Ga-site-doped InGaZnO₄ (R3m, Ce/(Ce + Ga) = 6.25 at.%, N_Ce = 7.7×10²⁰ cm⁻³), Ga/Zn layer-ordered crystal, periodic neutral dopants, pristine r2SCAN cell, no SOC by LAK on r2SCAN geometries (remark: not checked against measurements; its carriers are neither clearly free nor bound) -> mean energy of the third-lowest majority-spin Ce f level in the conduction band (above the valence band edge) 5.22 eV, bottom of the third-lowest majority-spin Ce f level in the conduction band (above the valence band edge) 5.18 eV, top of the third-lowest majority-spin Ce f level in the conduction band (above the valence band edge) 5.22 eV, filling of the third-lowest majority-spin Ce f level in the conduction band 0.0 %, share on Ce of the third-lowest majority-spin Ce f level in the conduction band 87 %